an As vacancy near the interface of Al2O3 on In0.5Ga0.5As(110), 9.1 Å into the In0.5Ga0.5As from interface 2, the lower (110) face of In0.5Ga0.5As against Al2O3, at a site bonded to 2 Ga + 2 In by hybrid DFT (HSE06) (remark: one site in one model; a metastable level; this method missed its lab check) => ε(+3/+2) − E_VBM, In₀.₅Ga₀.₅As 0.05 eV, depth of the (+3/+2) level below the In₀.₅Ga₀.₅As conduction band minimum 0.47 eV, E(+3/+2) − EV, with EV of amorphous Al₂O₃ 3.42 eV, CTL (+3/+2) depth below the a-Al₂O₃ CBM 2.01 eV, ε(0/-1) − E_VBM, In₀.₅Ga₀.₅As 0.50 eV, depth of the (0/-1) level below the In₀.₅Ga₀.₅As conduction band minimum 0.02 eV
As vacancy in the interfacial region of pseudomorphic In₀.₅Al₀.₅As on In₀.₅Ga₀.₅As(001), 9.5 Å into In₀.₅Ga₀.₅As from interface 2, local environment 2 Ga + 2 In by TASK (remark: one site in one model; one charge is only metastable; not converged with the cell's size; the same calculation in HSE06 missed its lab check) => ε(-1/-2) − E_VBM, In₀.₅Ga₀.₅As 1.11 eV
near-interface Ga_As in the pseudomorphic In₀.₅Ga₀.₅As/InP(001) heterostructure, 9.6 Å into In₀.₅Ga₀.₅As from interface 2, local environment 2 Ga + 2 In by TASK (remark: one site in one model; the same calculation in HSE06 missed its lab check) => ε(0/-1) − E_VBM, In₀.₅Ga₀.₅As 0.35 eV, ε(-1/-2) − E_VBM, In₀.₅Ga₀.₅As 0.75 eV